Relaxed structures from a DFT study of CH2OH adsorbed on Ru(0001) precovered with 2.9 CH2CHCH2 per nm²

They can include metastable forms and reference structures, such as a clean host or a free molecule. Learned potentials proposed many of the starting structures, and made any amorphous part.

A slab (C10H18ORu64), relaxed in rev-vdW-DF2 with the first 32 atoms held:
93
Lattice="10.8425 0 0 -5.4212 9.3898 0 0 0 22.5" pbc="T T F"
Ru 0 1.565 6
Ru 2.711 1.565 6
Ru 5.421 1.565 6
Ru 8.132 1.565 6
Ru -1.355 3.912 6
Ru 1.355 3.912 6
Ru 4.066 3.912 6
Ru 6.777 3.912 6
Ru -2.711 6.26 6
Ru 0 6.26 6
Ru 2.711 6.26 6
Ru 5.421 6.26 6
Ru -4.066 8.607 6
Ru -1.355 8.607 6
Ru 1.355 8.607 6
Ru 4.066 8.607 6
Ru 1.355 0.783 8.138
Ru 4.066 0.783 8.138
Ru 6.777 0.783 8.138
Ru 9.487 0.783 8.138
Ru 0 3.13 8.138
Ru 2.711 3.13 8.138
Ru 5.421 3.13 8.138
Ru 8.132 3.13 8.138
Ru -1.355 5.477 8.138
Ru 1.355 5.477 8.138
Ru 4.066 5.477 8.138
Ru 6.777 5.477 8.138
Ru -2.711 7.825 8.138
Ru 0 7.825 8.138
Ru 2.711 7.825 8.138
Ru 5.421 7.825 8.138
Ru -1.351 8.58 10.246
Ru 0.02 1.558 10.265
Ru 2.708 1.562 10.251
Ru 5.438 1.563 10.253
Ru 8.13 1.562 10.296
Ru -1.356 3.913 10.275
Ru 1.377 3.913 10.257
Ru 4.064 3.91 10.275
Ru 6.789 3.913 10.263
Ru -2.709 6.244 10.267
Ru 0.004 6.255 10.281
Ru 2.717 6.253 10.264
Ru 5.417 6.264 10.27
Ru -4.043 8.605 10.268
Ru 1.365 8.604 10.277
Ru 4.078 8.606 10.261
Ru 4.067 0.718 12.347
Ru 6.754 0.777 12.331
Ru 9.518 0.81 12.324
Ru 0.043 3.15 12.318
Ru 5.393 3.161 12.318
Ru 1.354 5.471 12.308
Ru 6.776 5.499 12.323
Ru -2.743 7.829 12.304
Ru 0.009 7.795 12.312
Ru 5.46 7.82 12.316
Ru 1.309 0.78 12.379
Ru 2.781 3.106 12.387
Ru 8.123 3.116 12.379
Ru -1.346 5.498 12.382
Ru 4.052 5.483 12.365
Ru 2.704 7.837 12.39
C 5.224 0.371 14.222
C 0.255 1.129 14.193
C 4.026 2.618 14.225
H 9.987 0.873 14.307
H 5.069 3.073 14.314
C -2.688 4.767 14.342
H 6.212 0.899 14.357
H 7.182 5.33 14.391
C 3.928 7.193 14.39
C 4.045 1.171 14.461
O 0.266 2.57 14.527
H 1.213 2.847 14.515
C 8.069 3.338 14.534
C -1.514 5.573 14.541
C 3.99 5.755 14.507
H 4.901 7.735 14.467
C 2.736 7.962 14.562
H -0.178 8.761 14.681
H 7.113 2.978 14.926
H 3.421 3.215 14.926
H 3.089 5.302 14.941
H 4.916 5.356 14.937
H -1.691 6.606 14.864
H 2.839 8.998 14.896
H 0.716 0.559 15.022
H 3.22 0.723 15.021
H 8.933 2.881 15.022
H -0.662 5.091 15.032
H 1.878 7.438 15

A slab (C10H18ORu64), relaxed in rev-vdW-DF2 with the first 32 atoms held:
93
Lattice="10.8425 0 0 -5.4212 9.3898 0 0 0 22.5" pbc="T T F"
Ru 0 1.565 6
Ru 2.711 1.565 6
Ru 5.421 1.565 6
Ru 8.132 1.565 6
Ru -1.355 3.912 6
Ru 1.355 3.912 6
Ru 4.066 3.912 6
Ru 6.777 3.912 6
Ru -2.711 6.26 6
Ru 0 6.26 6
Ru 2.711 6.26 6
Ru 5.421 6.26 6
Ru -4.066 8.607 6
Ru -1.355 8.607 6
Ru 1.355 8.607 6
Ru 4.066 8.607 6
Ru 1.355 0.783 8.138
Ru 4.066 0.783 8.138
Ru 6.777 0.783 8.138
Ru 9.487 0.783 8.138
Ru 0 3.13 8.138
Ru 2.711 3.13 8.138
Ru 5.421 3.13 8.138
Ru 8.132 3.13 8.138
Ru -1.355 5.477 8.138
Ru 1.355 5.477 8.138
Ru 4.066 5.477 8.138
Ru 6.777 5.477 8.138
Ru -2.711 7.825 8.138
Ru 0 7.825 8.138
Ru 2.711 7.825 8.138
Ru 5.421 7.825 8.138
Ru 4.066 3.907 10.227
Ru -4.05 8.6 10.245
Ru 0.005 1.564 10.28
Ru 2.722 1.559 10.254
Ru 5.425 1.559 10.277
Ru 8.144 1.559 10.271
Ru -1.349 3.911 10.26
Ru 1.357 3.909 10.27
Ru 6.776 3.901 10.275
Ru 0.011 6.247 10.269
Ru -2.718 6.27 10.278
Ru 2.704 6.26 10.287
Ru 5.436 6.254 10.255
Ru -1.341 8.6 10.255
Ru 1.37 8.594 10.276
Ru 4.084 8.595 10.273
Ru 1.373 0.791 12.292
Ru 6.805 0.787 12.302
Ru 9.494 0.78 12.343
Ru 2.718 3.092 12.3
Ru 8.114 3.103 12.299
Ru 4.066 5.445 12.307
Ru -1.359 5.467 12.312
Ru 0.014 7.832 12.325
Ru 2.728 7.844 12.347
Ru 4.082 0.777 12.387
Ru 0.006 3.108 12.382
Ru 5.421 3.138 12.407
Ru 6.811 5.438 12.355
Ru 1.369 5.476 12.384
Ru -2.725 7.823 12.38
Ru 5.385 7.84 12.369
C 4.44 4.013 14.185
C 4.323 8.13 14.195
C -0.031 4.678 14.341
H 4.157 5.116 14.27
H 3.23 7.822 14.329
H -0.987 5.265 14.385
H -0.435 8.053 14.41
C -1.39 8.639 14.363
C 4.168 0.665 14.548
C -0.158 3.259 14.54
C 5.829 3.762 14.484
C 6.778 4.888 14.458
C 1.179 5.438 14.537
C -2.606 7.894 14.542
O 9.702 0.173 14.552
H -0.206 0.463 14.643
H 3.668 3.399 14.673
H 5.151 1.006 14.886
H -1.139 2.894 14.865
H 7.755 4.626 14.891
H 6.398 5.811 14.927
H 1.054 6.46 14.911
H -2.501 6.877 14.925
H 3.325 1.166 15.039
H 1.994 4.902 15.038
H 4.832 7.563 14.998
H -3.433 8.444 15.008
H 0.682 2.775 15.054
H 6.091 2.863 15.052

A slab (C10H18ORu64), relaxed in rev-vdW-DF2 with the first 32 atoms held:
93
Lattice="10.8425 0 0 -5.4212 9.3898 0 0 0 22.5" pbc="T T F"
Ru 0 1.565 6
Ru 2.711 1.565 6
Ru 5.421 1.565 6
Ru 8.132 1.565 6
Ru -1.355 3.912 6
Ru 1.355 3.912 6
Ru 4.066 3.912 6
Ru 6.777 3.912 6
Ru -2.711 6.26 6
Ru 0 6.26 6
Ru 2.711 6.26 6
Ru 5.421 6.26 6
Ru -4.066 8.607 6
Ru -1.355 8.607 6
Ru 1.355 8.607 6
Ru 4.066 8.607 6
Ru 1.355 0.783 8.138
Ru 4.066 0.783 8.138
Ru 6.777 0.783 8.138
Ru 9.487 0.783 8.138
Ru 0 3.13 8.138
Ru 2.711 3.13 8.138
Ru 5.421 3.13 8.138
Ru 8.132 3.13 8.138
Ru -1.355 5.477 8.138
Ru 1.355 5.477 8.138
Ru 4.066 5.477 8.138
Ru 6.777 5.477 8.138
Ru -2.711 7.825 8.138
Ru 0 7.825 8.138
Ru 2.711 7.825 8.138
Ru 5.421 7.825 8.138
Ru 0.011 6.259 10.227
Ru -0.001 1.558 10.257
Ru 2.712 1.562 10.257
Ru 5.427 1.562 10.27
Ru 8.129 1.56 10.264
Ru -1.347 3.91 10.292
Ru 1.357 3.902 10.266
Ru 4.079 3.905 10.292
Ru 6.785 3.899 10.26
Ru 5.423 6.247 10.262
Ru -2.704 6.253 10.274
Ru 2.712 6.258 10.279
Ru -4.051 8.614 10.266
Ru -1.354 8.603 10.257
Ru 1.369 8.617 10.272
Ru 4.057 8.594 10.262
Ru 4.043 0.771 12.302
Ru 9.486 0.759 12.322
Ru 2.712 3.117 12.303
Ru 8.12 3.141 12.322
Ru 1.342 5.444 12.304
Ru 4.049 5.48 12.345
Ru 6.768 5.481 12.303
Ru 0.01 7.82 12.317
Ru 5.442 7.806 12.282
Ru 1.366 0.768 12.383
Ru 6.776 0.757 12.383
Ru 0 3.118 12.377
Ru 5.405 3.12 12.393
Ru -1.357 5.491 12.401
Ru -2.723 7.794 12.366
Ru 2.761 7.797 12.383
C -0.277 6.365 14.14
H 0.018 7.469 14.25
H 9.911 1.03 14.422
C 0.053 1.566 14.373
C 6.657 2.337 14.409
C 3.127 7.318 14.428
C 6.737 0.905 14.54
H 7.62 2.897 14.477
C 0.006 2.993 14.539
O 3.841 6.022 14.55
C -1.665 6.141 14.485
C -2.576 7.297 14.482
C 1.223 0.757 14.55
C 5.463 3.114 14.564
H 0.496 5.738 14.617
H 4.79 6.228 14.689
H 7.676 0.507 14.939
H -0.934 3.404 14.918
H 5.594 4.138 14.923
H -3.552 7.077 14.936
H -2.147 8.211 14.928
H -4.367 9.121 14.884
H 5.85 0.423 14.97
H 2.08 1.242 15.032
H 4.598 2.604 15.003
H 0.896 3.442 14.996
H 2.184 7.176 14.977
H 3.724 8.079 14.958
H -1.924 5.257 15.08

A slab (C10H18ORu64), relaxed in rev-vdW-DF2 with the first 32 atoms held:
93
Lattice="10.8425 0 0 -5.4212 9.3898 0 0 0 22.5" pbc="T T F"
Ru 0 1.565 6
Ru 2.711 1.565 6
Ru 5.421 1.565 6
Ru 8.132 1.565 6
Ru -1.355 3.912 6
Ru 1.355 3.912 6
Ru 4.066 3.912 6
Ru 6.777 3.912 6
Ru -2.711 6.26 6
Ru 0 6.26 6
Ru 2.711 6.26 6
Ru 5.421 6.26 6
Ru -4.066 8.607 6
Ru -1.355 8.607 6
Ru 1.355 8.607 6
Ru 4.066 8.607 6
Ru 1.355 0.783 8.138
Ru 4.066 0.783 8.138
Ru 6.777 0.783 8.138
Ru 9.487 0.783 8.138
Ru 0 3.13 8.138
Ru 2.711 3.13 8.138
Ru 5.421 3.13 8.138
Ru 8.132 3.13 8.138
Ru -1.355 5.477 8.138
Ru 1.355 5.477 8.138
Ru 4.066 5.477 8.138
Ru 6.777 5.477 8.138
Ru -2.711 7.825 8.138
Ru 0 7.825 8.138
Ru 2.711 7.825 8.138
Ru 5.421 7.825 8.138
Ru -4.061 8.6 10.248
Ru 0.01 1.558 10.272
Ru 2.708 1.566 10.268
Ru 5.428 1.564 10.256
Ru 8.131 1.567 10.281
Ru -1.359 3.913 10.264
Ru 1.358 3.909 10.267
Ru 4.062 3.903 10.258
Ru 6.77 3.901 10.257
Ru -2.712 6.248 10.28
Ru 0.004 6.24 10.28
Ru 2.718 6.245 10.259
Ru 5.437 6.258 10.277
Ru -1.35 8.595 10.269
Ru 1.35 8.606 10.263
Ru 4.088 8.603 10.261
Ru 1.325 0.782 12.313
Ru 9.49 0.791 12.329
Ru -0.018 3.119 12.303
Ru 5.41 3.12 12.314
Ru -1.352 5.467 12.312
Ru 4.068 5.452 12.303
Ru -2.715 7.821 12.326
Ru 0.029 7.808 12.319
Ru 2.751 7.833 12.305
Ru 6.711 0.704 12.357
Ru 4.019 0.764 12.385
Ru 2.686 3.114 12.37
Ru 8.125 3.121 12.387
Ru 1.335 5.471 12.398
Ru 6.77 5.476 12.377
Ru 5.373 7.846 12.382
C 4.25 8.127 14.175
C 0.449 9.178 14.232
H 3.153 7.808 14.276
H 0.242 8.065 14.326
C -2.088 9.387 14.342
C 6.95 3.899 14.416
C 2.519 4.74 14.41
C 4.651 0.558 14.481
C 2.587 3.304 14.518
H 5.99 3.34 14.484
H 3.486 5.285 14.498
C 6.855 5.334 14.538
H -2.172 8.278 14.455
O 9.6 0.165 14.553
H 10.529 0.474 14.641
C 8.149 3.132 14.568
C 1.327 5.514 14.576
H 2.506 0.529 14.821
H 8.056 2.1 14.911
H 1.69 2.831 14.94
H 5.912 5.713 14.944
H 1.312 9.384 14.885
H 4.76 1.502 15.02
H 3.514 2.92 14.951
H -1.829 3.663 14.984
H 0.46 4.991 14.997
H -3.107 5.83 14.967
H 1.449 6.53 14.959
H 4.728 7.555 14.993
